Formula & Symmetry & Theory & Refractive index for 589 nm light polarised parallel to the a-axis & Refractive index along the b axis at 589 nm & Refractive index along the c axis at 589 nm \\
\hline
dibarium silicide (Ba₂Si) & Pnma & r²SCAN shifted to the HSE06 gap & 3.40 & 3.42 & 3.51 \\